Formula	Functional	Spacing [Å]
LaAlO3(11−20) covered by V(110)	r2SCAN+rVV10	1.41
YAlO3(001) covered by V(110)	r2SCAN+rVV10	1.49